Computed values

Within r²SCAN+rVV10, Ni4 cluster adsorbed on clean TaC(100) (lowest flat-lying form) is found to have a minimum intra-cluster Ni-Ni bond length of 2.44 Å, a minimum distance to surface C atoms of 1.82 Å, a cluster net charge from Bader analysis of -0.42 e, a net spin magnetization of the cluster by Hirshfeld partitioning of 0.0 μ_B and an adhesion energy relative to the free cluster frozen in its supported geometry (positive = bound) of 10.25 eV.